Relaxed structures from a DFT study of these cases:
- bis(cyclopentadienyl)ruthenium adsorbed on amorphous MoO3 with 4.1 OH per nm² (a model of molybdenum's native oxide)
- the reaction RuCp2 → C10H9Ru* + H* (by C-H scission, and then H2O leaves to the gas, taking the surface's OH with it; RuCp2 = bis(cyclopentadienyl)ruthenium) on amorphous MoO3 with 4.1 OH per nm² (a model of molybdenum's native oxide)
- the reaction O-H* + RuCp2 → O-Ru(C5H5)* + CpH (RuCp2 = bis(cyclopentadienyl)ruthenium) on amorphous MoO3 with 4.1 OH per nm² (a model of molybdenum's native oxide)
- the reaction RuCp2 → Ru(C5H5)* + C5H5* (RuCp2 = bis(cyclopentadienyl)ruthenium) on amorphous MoO3 with 4.1 OH per nm² (a model of molybdenum's native oxide)

They can include metastable forms and reference structures, such as a clean host or a free molecule. Learned potentials proposed many of the starting structures, and made any amorphous part.

A slab (C10H14Mo24O74Ru), relaxed in r2SCAN+rVV10 with the first 43 atoms held:
123
Lattice="13 0 0 -6.5 11.2583 0 0 0 32.5" pbc="T T F"
O -2.15 4.494 6
O -0.95 9.185 7.228
O 8.567 1.091 7.396
Mo -2.117 4.834 7.626
O -1.539 6.527 7.747
O 6.435 5.624 7.984
O 9.152 5.327 8.115
O -0.499 4.086 8.322
O 10.257 3.019 8.43
O 5.812 8.746 8.506
O 2.169 2.164 8.592
O 3.189 4.625 8.637
Mo -1.074 8.255 8.609
O 0.763 7.199 8.722
Mo 8.962 1.84 8.828
O 2.924 8.847 8.979
O 7.749 3.328 9.081
Mo 7.602 5.463 9.164
O -2.623 8.65 9.317
O 4.824 2.537 9.488
Mo 2.947 3.269 9.6
O 0.022 9.267 9.84
O 9.829 0.616 9.915
O -0.38 1.605 9.936
O 7.693 7.056 9.885
Mo 1.635 8.255 9.87
Mo -0.29 3.282 9.985
O -5.095 9.765 10.029
O 7.378 1.193 10.089
Mo 6.277 8.704 10.109
O -2.503 11.09 10.23
Mo 6.331 2.698 10.397
O 1.331 3.843 10.587
O 6.424 4.612 10.554
O -1.199 6.78 10.633
O 5.244 7.024 10.683
O 5.21 9.742 10.908
Mo -3.538 9.984 10.949
O 9.081 5.018 10.977
O -1.529 3.874 11.064
O 2.178 7.141 11.236
O 3.85 4.557 11.278
O 2.118 9.838 11.312
O 3.014 2.053 11.441
Mo 9.034 0.25 11.628
O 9.086 2.452 11.723
Mo 4.892 5.773 11.888
O -2.704 8.597 11.997
O 5.997 2.441 12.056
Mo 9.665 4.045 12.3
Mo -1.493 7.249 12.251
O -4.119 10.884 12.34
O 7.133 8.24 12.43
O 10.333 0.186 12.672
O 0.179 7.78 12.734
O 7.569 0.5 12.883
O 6.127 5.158 13.05
O -2.154 5.788 12.957
Mo 2.765 1.688 13.124
O 0.86 1.972 13.095
O 3.902 6.681 13.095
Mo 1.958 7.104 13.209
O 4.56 0.746 13.428
O 11.121 3.16 13.5
O 8.603 4.376 13.656
Mo 6.232 1.117 13.943
O 3.31 3.09 13.872
O 1.453 5.631 13.85
Mo 7.221 8.306 14.156
Mo -0.513 2.329 14.294
O -1.726 8.017 14.468
O 2.214 8.245 14.469
O 6.483 2.749 14.627
O -4.232 8.967 14.712
O 5.902 9.264 14.816
Mo 6.613 4.693 14.878
O 7.268 6.639 14.909
O 2.379 0.696 14.958
O 11.966 0.802 15.004
H 3.009 9.42 15.115
O 6.371 0.111 15.325
O 0.137 3.299 15.507
O 3.494 10.207 15.51
O 5.17 4.942 15.644
H 8.776 6.462 15.571
Mo -2.542 8.316 15.933
H -1.435 10.741 15.95
O -3.38 6.417 16.105
H 1.56 5.38 16.224
O -2.279 10.269 16.197
O 7.79 4.394 16.444
H 3.676 7.041 16.428
H 0.777 9.419 16.442
Mo 5.054 10.494 16.389
O 10.482 3.309 16.513
Mo -4.193 11.075 16.5
O -5.964 10.828 16.672
Mo 9.491 4.623 16.99
C 2.069 5.655 17.134
H 10.921 1.513 17.172
C 3.193 6.526 17.243
O -1.415 7.765 17.328
O -4.017 9.141 17.309
O 11.036 0.604 17.52
H -4.87 8.743 17.515
C 0.655 9.14 17.477
O 5.118 9.21 17.469
O 2.694 0.923 17.691
C -0.387 8.313 18.009
C 1.743 5.195 18.445
Ru 1.546 7.378 18.394
H 2.325 10.196 18.526
C 3.569 6.598 18.619
C 1.464 9.547 18.581
H 0.942 4.516 18.694
O 9.561 4.76 18.662
H 4.379 7.186 19.02
C 2.671 5.775 19.363
C -0.203 8.17 19.423
C 0.938 8.953 19.771
H -0.848 7.614 20.084
H 2.689 5.62 20.43
H 1.336 9.078 20.766
